DFT results

formula	system	method	remark	result
free-standing HfO<sub>2</sub> slab (parent phase: polar orthorhombic Pca21, orientation: (001), cation layers: 4)	polarized along c, with F⁻ adsorbates on the positive surface and fluorine substituted for oxygen on the negative, each at a coverage of 1 per 26 Å²	r2SCAN+rVV10	not checked against measurements	cation interlayer relaxation Δd_1,2 vs. bulk (counted from the P+ surface) -5.6 %; cation interlayer relaxation Δd_2,3 vs. bulk (counted from the P+ surface) -0.1 %; cation interlayer relaxation Δd_3,4 vs. bulk (counted from the P+ surface) -1.5 %
a free-standing (010) film of 6 cation layers cut from monoclinic (P21/c) ZrO2	with 2 × (O replaced by NH) on each face per 27 Å² cell	r2SCAN+rVV10	not checked against measurements	percentage change from bulk in the separation of cation layers 1 and 2 (labelled from the surface inwards, mean of upper and lower faces) -12.5 %; percentage change from bulk in the separation of cation layers 2 and 3 (labelled from the surface inwards, mean of upper and lower faces) 1.5 %; percentage change from bulk in the separation of cation layers 3 and 4 (labelled from the surface inwards, mean of upper and lower faces) -0.5 %
unsupported (101) thin film of I41/amd anatase TiO<sub>2</sub> with a thickness of 4 metal-atom layers	2×1 lateral supercell (A = 39 Å²), top and bottom surfaces each carrying 2 HCl	r2SCAN+rVV10	not checked against measurements	percentage change from bulk in the separation of cation layers 1 and 2 (labelled from the surface inwards, mean of upper and lower faces) 0.4 %; percentage change from bulk in the separation of cation layers 2 and 3 (labelled from the surface inwards, mean of upper and lower faces) 0.5 %
a free-standing (0001) film of 5 cation layers cut from layered hexagonal (P63/mmc) AlN	indexed on a 3.3 × 3.3 × 4.1 Å cell, bare	r2SCAN+rVV10	this method missed its lab check	percentage change from bulk in the separation of cation layers 1 and 2 (labelled from the surface inwards, mean of upper and lower faces) -2.9 %; percentage change from bulk in the separation of cation layers 2 and 3 (labelled from the surface inwards, mean of upper and lower faces) 0.5 %